Calculated properties

orthorhombic SnCdO2 (space group Pmm2), external pressure of 4 GPa by HSE06+D3(BJ) -> theoretical smallest direct gap 1.319 eV
cubic AlNiRu2 (space group Fm-3m), biaxially strained by +1% in the (001) plane by DFT-LDA -> DOS within ~0.2 eV of E_F 1.157 states/eV per atom, average Fermi velocity 2.719 10⁵ m/s
orthorhombic SnGe2SiO8 (space group Cmmm), +1.6% axial strain in the [010] direction by r²SCAN -> effective mass of electrons 0.28 m0
half-Heusler PtTiGe (space group F-43m), +1.5% strain along [110], no Poisson relaxation by DD-RSH-CAM -> theoretical smallest direct gap 2.339 eV
tetragonal MnInAgTe2 (space group I-4m2) by DFT-LDA -> net magnetic moment μ 0.00 μB per atom
monoclinic Pt3NiSrS5O3 (space group Cm) by PET-OMat-S (machine-learned potential) (remark: without LO-TO splitting) -> highest Γ-point phonon frequency 500 1/cm
orthorhombic Nb2VHfN2 (space group Amm2) by v2-sregTM -> DOS within ~0.2 eV of E_F 0.729 states/eV per atom
γ-MnS (space group P6_3mc) by HSE (remark: not the ground state; doubtful) -> theoretical band gap 1.93 eV
Ge2Si11C (space group Imm2), +1.6% biaxial strain in the (100) plane by r²SCAN -> unit-cell edge length a 3.815 Å, b 3.730 Å, unit-cell edge length c 37.95 Å, ρ 2.868 g cm⁻³, average nearest-neighbour interatomic distance 2.300 Å, distance from carbon to the closest atom in its first coordination shell 2.115 Å
rhombohedral In5AsSb4 (space group R3m), biaxially strained by +3% in the (0001) plane by r²SCAN -> atomic volume 35.3 A^3/atom
VPd3 (space group Fmmm), +2% biaxial strain in the (001) plane by TPSS -> net magnetic moment μ 0.00 μB per atom
monoclinic AsSeF (space group P2_1) by r2SCAN+D3(BJ) -> static k value 8.0
orthorhombic PtAg2I3Br (space group Amm2), with the lattice vectors of K2PtI3Br by PBE0 -> theoretical band gap 2.04 eV
triclinic Zn2AgMgSe4 (space group P1) by SevenNet-l3i5 (machine-learned potential) -> E_form -0.60 eV per atom
CaRu2S5O (space group Cm), -1% uniaxial strain along [100] by CHGNet 0.3.0 (machine-learned potential) -> E_strained − E_unstrained 0.289 meV/atom, longitudinal stress in uniaxial tension (+) or compression (−) -0.533 GPa
orthorhombic Al8N7As (space group Fmm2) by r²SCAN -> bulk modulus B 180 GPa
monoclinic MnCdTe2 (space group Cm) by GGA-PBEsol -> atomic volume 31.7 A^3/atom
monoclinic Sn2SSeTe2 (space group P2) by B1WC -> theoretical band gap 1.26 eV
hexagonal TaNaO2 (space group P6_3/mmc) by mTASK -> effective mass of electrons 1.45 m0
trigonal Pb2NbS5Se (space group P3m1) by r2SCAN+rVV10 -> E_form -0.42 eV per atom
rhombohedral EuRbSe2 (space group R-3m) by GGA-PBEsol -> E_form -1.54 eV per atom
tetragonal Mg2Ca6CN (space group P4/mmm), external pressure of 2 GPa by optPBE-vdW -> DOS within ~0.2 eV of E_F 0.929 states/eV per atom
tetragonal CdKRbO2 (space group I4mm) by WC -> effective mass of electrons 0.65 m0
tetragonal CdPb6S7 (space group I4/mmm) by DFT-LDA (remark: doubtful: it includes the strain energy of another functional's geometry) -> E_form -0.67 eV per atom
C6H12N2PdS4 (space group P-1) by DD-r2SCANH -> theoretical smallest direct gap 4.726 eV
tetragonal Ru12La (space group I4/mmm) by PET-OMat-S (machine-learned potential) -> lowest zone-centre optic mode frequency (negative when imaginary) -59.33 1/cm
rhombohedral Hf3Sc5As8 (space group R-3m) by r2SCAN+rVV10 (remark: doubtful: it includes the strain energy of another functional's geometry) -> E_form -1.47 eV per atom
rhombohedral V2TaTiO6 (space group R3) by HSE (remark: doubtful) -> net magnetic moment μ 0.50 μB per atom
tetragonal GaTa8P3 (space group P422) by GAM -> atomic volume 15.1 A^3/atom
orthorhombic CuPtCoTi (space group Pmmm), external pressure of 6 GPa by r²SCAN -> atomic volume 12.6 A^3/atom
hexagonal Al5Co2 (space group P6_3/mmc), biaxially strained by +1.6% in the (11-20) plane by r²SCAN -> unit-cell edge length c 7.631 Å, ρ 4.367 g cm⁻³, average nearest-neighbour interatomic distance 2.372 Å, distance from aluminum to the closest atom in its first coordination shell 2.333 Å, maximum distance from Al to its first-shell neighbors 3.106 Å, out-of-plane strain ε_⊥ for the (11-20) orientation -1.016 %; vs experiment: unstrained Al5Co2 (D8_11 (Al5Co2 type), P63/mmc): a = 7.66, c = 7.59 Å; unstrained Al5Co2 (P63/mmc): density 4.329 g/cm³ (X-ray)
Fe2Co5Ni5 (space group C2/m), +0.5% biaxial strain in the (010) plane by GGA-PBEsol -> unit-cell edge length a 10.44 Å, b 3.487 Å, unit-cell edge length c 7.779 Å, ρ 9.162 g cm⁻³, average nearest-neighbour interatomic distance 2.441 Å, distance from nickel to the closest atom in its first coordination shell 2.436 Å